1. triclinic Ge₄Se₃S [P1̄], Mo-for-Ge substitution (Mo_Ge), an ordered alloy, on the 2i site with 1 S + 2 Se neighbours at a mean 2.53 Å: HSE06 shortest Mo–Ge bond length, q = -2 2.47 Å, magnitude of the Mo displacement from its lattice site for defect charge -2 0.86 Å